Simulation summary

a-InGaZnO4, Zn atom (neighbours O at 2.03, 2.04, 2.07 and 2.22 Å; H at 1.71 Å; nearest metal Zn at 3.08 Å; 1.71 Å from the defect) at interstitial H (charge -1; as H on metal; nearest metals Zn at 1.7 Å, In at 1.9 Å, Zn at 2.6 Å, Zn at 3.4 Å and Ga at 3.4 Å) by HSE06 ΔSCF on r2SCAN geometries (remark: not checked against measurements; a learned potential made the glass; usually not the lowest form at this charge; without the cell's charged background, about 0.2 eV higher per unit of positive charge) => XPS chemical shift ΔEb of the Zn 2p level relative to its mean in the defect-free film 0.04 eV